First-principles data

cesium hexafluoromanganate(IV) (Cs₂MnF₆) (P3̄m1, trigonal), (0001) in-plane biaxial strain of +1% by PBEsol → net magnetic moment 0.33 μB/atom
Ge1 Ni3 (P6₃/mmc, hexagonal) by PBEsol → formation energy -0.31 eV/atom; vs experiment: Ge1 Ni3 (Pm-3m): formation enthalpy -117 kJ/mol, or -0.303 eV/atom
As4 Cd2 Si1 Sn1 (Aem2, orthorhombic) by vdW-DF3-opt2 (remark: doubtful: it includes the strain energy of another functional's geometry) → formation energy -0.09 eV/atom
Pt2Pd8MgInGe2 (I4/mmm), +1.2% biaxial strain in the (001) plane by BLYP → computed band gap 0.00 eV
W2ZrPd4Ge2Si2 (Immm) by PBEsol → density of states within about 0.4 eV of the Fermi level 0.581 states/eV per atom
magnesium hexafluorostannate (MgSnF₆) (P3̄1c, trigonal) by r2SCAN → formation energy -3.17 eV/atom
Eu2 Pt6 Si1 (C2/m, monoclinic) by HISS → density of states within about 0.2 eV of the Fermi level 0.281 states/eV per atom, spin polarisation near the Fermi level 22.02 %, largest spin moment on one atom 6.884 μB
Ca1 O8 P2 Ti1 (C2/m, monoclinic) by r2SCAN+rVV10 (remark: doubtful) → mean electron effective mass 2.55 m_e